{"compound": "In2Se3", "space_group": "C2/m", "method": "DFT (r2SCAN)", "mass density [g/cc]": 5.37, "ΔE vs. competing phases [meV per atom]": 24, "E_coh [eV per atom]": 3.14, "observed": "In2Se3 (P63/mmc): density = 5.67 g/cm³; In2Se3 (phase not stated): cohesive energy = 3.05 eV per atom (heats of formation)"}
{"compound": "tetragonal Ga2GeTe", "space_group": "I-42d", "method": "DFT (r2SCAN)", "mass density [g/cc]": 5.32, "ΔE vs. competing phases [meV per atom]": -19, "E_coh [eV per atom]": 3.20}
{"compound": "hexagonal Na6SnAs", "space_group": "P-6m2", "method": "DFT (r2SCAN)", "mass density [g/cc]": 2.48, "ΔE vs. competing phases [meV per atom]": 42, "E_coh [eV per atom]": 1.92, "density of states at the Fermi level [per eV per atom]": 0.31}
{"compound": "tetragonal CsCd2AsI2", "space_group": "P-4m2", "method": "r2SCAN+rVV10", "mass density [g/cc]": 5.10, "ΔE vs. competing phases [meV per atom]": 23, "E_coh [eV per atom]": 2.40}